First-principles data

Crystal & Space group & System & Method & Remark & Electron effective mass [m₀] \\
\hline
Pb$_{2}$SSe & P$\bar{4}$m2, No. 115 & - & DFT-PBE & - & 0.46 \\
lithium bismuthate (LiBiO$_{3}$) & R$\bar{3}$c, No. 167 & at 7.5 GPa & DFT-r2SCAN & - & 0.56 \\
KZrPBr2 & P-6m2 & - & DFT-PBE & - & 0.83 \\
CsRbBi2F8 & P2/m & -1% biaxial strain in the (010) plane & DFT-PBEsol & - & 1.26 \\
sodium tetrathiostannate (Na$_{4}$SnS$_{4}$) & P$\bar{4}$2$_{1}$c, No. 114 & -2% uniaxial strain along [110] & DFT-r2SCAN & - & 0.36 \\
PF$_{4}$Br & P4/nmm, No. 129 & on the lattice of PF4I & DFT (LDA) & - & 0.72 \\
BiPb$_{2}$TaO$_{6}$ & C2/m, No. 12 & - & DFT-PBEsol & - & 0.43 \\
BC$_{2}$P & Pmm2, No. 25 & - & revPBE & - & 0.48 \\
InScN2 & I-42d & - & DFT-PBE & - & 0.47 \\
YPb$_{2}$NbO$_{6}$ & P4/mmm, No. 123 & - & DFT-r2SCAN & doubtful & 0.51 \\
Pb2TiSnO6 & P4/mmm & - & DFT-PBEsol & doubtful & 0.70 \\
PbZnSSe & R3m, No. 160 & - & mBJ & - & 0.25 \\